First-principles data

sodium chromium protactinium selenide (Na₃Cr₂PaSe₆) (space group C2/m, #12) was studied in r2SCAN meta-GGA, where its N(E_F) with SOC equals 0.29 per eV per atom. NiPt3Al (space group Cmcm) was studied in r2SCAN meta-GGA, where its N(E_F) with SOC equals 0.58 per eV per atom and its binding energy per atom relative to free atoms (SOC included) equals 5.29 eV per atom. calcium nickel iridium germanide (CaNiIrGe₂) (space group I4̄m2, #119) was studied in r2SCAN meta-GGA, where its N(E_F) with SOC equals 0.43 per eV per atom. hafnium zirconium cobalt hydride (HfZrCo₂H₆) (space group Amm2, #38) was studied in r2SCAN meta-GGA, where its N(E_F) with SOC equals 0.27 per eV per atom and its binding energy per atom relative to free atoms (SOC included) equals 3.91 eV per atom. Within r2SCAN meta-GGA, the Pd-Ag-Au-Bi compound PdAgAuBi (space group F4̄3m, #216) is found to have a N(E_F) with SOC of 0.24 per eV per atom. Ca2SbO2Se2 (space group C2/m) was studied in r2SCAN meta-GGA, where its N(E_F) with SOC equals 0.20 per eV per atom. La3NiPt2 (space group Pnma) was studied in r2SCAN meta-GGA, where its N(E_F) with SOC equals 0.73 per eV per atom and its binding energy per atom relative to free atoms (SOC included) equals 5.30 eV per atom. the Pt-Cu compound Pt₆Cu₅ (space group P1̄, #2) was studied in r2SCAN meta-GGA, where its N(E_F) with SOC equals 0.73 per eV per atom and its binding energy per atom relative to free atoms (SOC included) equals 4.69 eV per atom. the Mg-Rh-Cu-Au compound Mg₄Rh₂CuAu (space group R3̄m, #166) was studied in r2SCAN meta-GGA, where its N(E_F) with SOC equals 0.43 per eV per atom. Within r2SCAN meta-GGA, Zr₄C₂BiS (space group P6̄m2, #187) is found to have a N(E_F) with SOC of 0.31 per eV per atom. Within r2SCAN meta-GGA, the Mn-Pt-Zn compound MnPt₆Zn₅ (space group Cmmm, #65) is found to have a N(E_F) with SOC of 0.24 per eV per atom and a binding energy per atom relative to free atoms (SOC included) of 4.07 eV per atom. Within r2SCAN meta-GGA, HfSiAs (space group P4/nmm, #129) is found to have a N(E_F) with SOC of 0.31 per eV per atom. Within r2SCAN meta-GGA, the Y-Zn-Sn compound Y₃Zn₄Sn₄ (space group Immm, #71) is found to have a N(E_F) with SOC of 0.29 per eV per atom. hafnium iron nitride (Hf₄FeN₂) (space group Cmcm, #63) was studied in r2SCAN meta-GGA, where its N(E_F) with SOC equals 0.38 per eV per atom and its binding energy per atom relative to free atoms (SOC included) equals 6.65 eV per atom. Within r2SCAN meta-GGA, the V-Au compound V₂Au (space group C2/m, #12) is found to have a N(E_F) with SOC of 0.85 per eV per atom. Within r2SCAN meta-GGA, calcium bismuth rhodium oxide (CaBiRh₂O₆) (space group R3, #146) is found to have a N(E_F) with SOC of 0.46 per eV per atom.